DFT results

- CH3NCCH2 adsorbed at the Si-terminated (011) face of MnP-structured RhSi, with axes b < a < c: rev-vdW-DF2 (remark: this method missed its lab check) E_ads (negative if bound) -2.26 eV, formation energy E_f with respect to gaseous CH4, NH3 and H2 2.85 eV
- NbCl5 on a Si(100)-(2×1) slab whose dimer atoms each carry one H, coverage 0.85 per nm², intact: ωB97M-V//r2SCAN+rVV10 (remark: not checked against measurements) adsorption energy E_ads (negative = exothermic) -0.84 eV
- AlHMe2 adsorbed on hydroxylated anatase TiO2(001), with 4.7 terminal OH per nm², coverage 0.78 per nm², intact: ωB97M-V//r2SCAN+rVV10 (remark: not checked against measurements; the real surface's reconstruction is left out; counts from the monomer, though the vapour can be largely dimers; at best metastable, as a reacted form is lower in r2SCAN+rVV10) adsorption energy E_ads (negative = exothermic) -1.60 eV
- CpH adsorbed on hydroxylated α-Al2O3(0001), with 15.3 bridging OH per nm², coverage 0.73 per nm², intact: RPBE-D3//r2SCAN+rVV10 (remark: not checked against measurements) adsorption energy E_ads (negative = exothermic) -0.57 eV
- Cl2/β-Ga2O3(010) adsorption system, bare surface, coverage 0.73 per nm², intact: rev-vdW-DF2//r2SCAN+rVV10 (remark: not checked against measurements; the surface is metastable, as it has a lower form; at best metastable, as a reacted form is lower in r2SCAN+rVV10) adsorption energy E_ads (negative = exothermic) -0.77 eV
- H2 adsorbate on the (101) surface of α-cristobalite SiO2 bearing 2.4 Me3SiO– and 2.4 OH groups per nm², coverage 0.61 per nm², intact: ωB97M-V//r2SCAN+rVV10 (remark: not checked against measurements; one of several forms of this termination) adsorption energy E_ads (negative = exothermic) -0.12 eV
- CH3Br adsorbed on the nitrogen-terminated (10-11) face of epsilon-phase TaN: RPBE//rev-vdW-DF2 (remark: the same calculation in rev-vdW-DF2 missed its lab check) E_ads (negative if bound) -0.58 eV, formation energy E_f with respect to gaseous CH4, HBr and H2 0.26 eV
- surface-adsorbed cyclo-CH(SiI3)CHCHCHCH on Si-terminated, (10-11)-oriented hexagonal MoSi2: optB88-vdW//rev-vdW-DF2 (remark: the same calculation in rev-vdW-DF2 missed its lab check) E_ads (negative if bound) -1.70 eV, formation energy (gas-phase reference states: HI, SiH4, CH4, H2) 2.01 eV
- (CH3)2NNH2/Mo(110): optB88-vdW//rev-vdW-DF2 (remark: the same calculation in rev-vdW-DF2 missed its lab check) E_ads (negative if bound) -1.80 eV, formation energy E_f with respect to gaseous CH4, NH3 and H2 1.57 eV
- atomic F adsorbed on GaN(0001) where three quarters of the top Ga atoms bear OH and one quarter bear H2O, coverage 0.95 per nm²: RPBE-D3//r2SCAN+rVV10 (remark: not checked against measurements; the slab has an unscreened polarization field; the surface is metastable, as it has a lower form; a bond of the surface opens) adsorption energy E_ads (negative = exothermic) -1.47 eV, adsorption energy relative to ½ F2 -0.49 eV
- CH2CCHC(CH2)OH adsorbed on Si-terminated PtSi(011) (axes b < a < c): rev-vdW-DF2 (remark: this method missed its lab check) E_ads (negative if bound) -3.01 eV, formation energy E_f with respect to gaseous CH4, H2O and H2 4.75 eV
- Hf(OEt)4 adsorbed on bare Cu2O(111), coverage 0.81 per nm², intact: rev-vdW-DF2//r2SCAN+rVV10 (remark: not checked against measurements; counts from the monomer, though the vapour can be largely dimers) adsorption energy E_ads (negative = exothermic) -3.21 eV
- SiMe3(OEt) adsorbed on bare TiN(100), coverage 0.86 per nm², intact: vdW-DF2 (remark: the same calculation in r2SCAN+rVV10 missed its lab check) adsorption energy E_ads (negative = exothermic) -0.74 eV
- H2O adsorbed on amorphous Si2N2O with 1.7 NH2, 3.4 OH and 3.4 NH per nm², coverage 0.85 per nm², intact: HSE06-D3//r2SCAN+rVV10 (remark: not checked against measurements; one small patch, and a learned potential made the glass; the surface is metastable, as it has a lower form) adsorption energy E_ads (negative = exothermic) -0.86 eV
- atomic I adsorbed on Ru/Si-terminated CsCl-type RuSi(110) precovered with 2.9 Me-amd per nm², 1.7 nm² cell, Me-amd: N,N'-dimethylacetamidinate: r2SCAN+rVV10//rev-vdW-DF2 (remark: the same calculation in rev-vdW-DF2 missed its lab check on clean surfaces; the layer rearranges into a higher form than its reference, and a lower one may exist) E_ads (negative if bound) -2.65 eV
- N2H4/Ir(211): rev-vdW-DF2 (remark: this method missed its lab check) E_ads (negative if bound) -2.08 eV, reaction energy of formation from gaseous NH3 and gaseous H2 -0.18 eV
- CH3Cl adsorbed on Si/Ti-terminated Ti5Si3(0001): r2SCAN+rVV10//rev-vdW-DF2 (remark: the same calculation in rev-vdW-DF2 missed its lab check; run without spin, with rev-vdW-DF2's change with spin added; the program warned about an electronic state; some starts fell apart, so it may be short-lived) E_ads (negative if bound) -0.82 eV, formation energy E_f with respect to gaseous CH4, HCl and H2 0.12 eV
- tricarbonyl(2,3-dimethylbutadiene)ruthenium adsorbed on β-Si3N4(0001) with 6.0 NH2 and 6.0 NH per nm², coverage 0.67 per nm², intact: ωB97M-V//r2SCAN+rVV10 (remark: not checked against measurements) adsorption energy E_ads (negative = exothermic) -0.64 eV
- GeH4 adsorbate on a hydroxylated monoclinic HfO2(-111) surface with terminal and bridging OH coverages of 2.3 and 2.3 per nm², respectively, coverage 0.76 per nm², intact: ωB97M-V//r2SCAN+rVV10 (remark: not checked against measurements) adsorption energy E_ads (negative = exothermic) -0.50 eV
- TiCl4 adsorbed on unpassivated 4H-SiC(11-20), coverage 0.93 per nm², intact: HSE06-D3//r2SCAN+rVV10 (remark: the same calculation in r2SCAN+rVV10 missed its lab check) adsorption energy E_ads (negative = exothermic) -3.49 eV
- adsorbed O2 on Ni–Si-terminated NiSi(010) (lattice constants ordered b < a < c): r2SCAN+rVV10//rev-vdW-DF2 (remark: the same calculation in rev-vdW-DF2 missed its lab check; some starts fell apart, so it may be short-lived) E_ads (negative if bound) -3.41 eV, reaction energy of formation from gaseous H2O and gaseous H2 1.56 eV
- NH2CH2CH2NH2(ads) on NiAl(110) with Al/Ni termination: optB88-vdW//rev-vdW-DF2 (remark: the same calculation in rev-vdW-DF2 missed its lab check) E_ads (negative if bound) -1.57 eV, formation energy E_f with respect to gaseous NH3, CH4 and H2 0.83 eV
- CH4 on Al-terminated θ-CuAl2(001): r2SCAN+rVV10//rev-vdW-DF2 (remark: the same calculation in rev-vdW-DF2 missed its lab check) E_ads (negative if bound) -0.12 eV
- SiF3N(CH3)2/CoSi2(111) (Si-terminated): RPBE//rev-vdW-DF2 (remark: the same calculation in rev-vdW-DF2 missed its lab check) E_ads (negative if bound) 0.38 eV, formation energy with respect to gaseous CH4, NH3, SiH4, HF and H2 -1.27 eV